First-principles data

substitutional Cu–V_Rh pair diffusion along the Σ3 (112)[1-10] symmetric tilt grain boundary in CsCl-type RhAl; RPBE (remark: not checked against measurements); defect formation energy at the boundary minus that of the same defect in bulk RhAl: -0.79 eV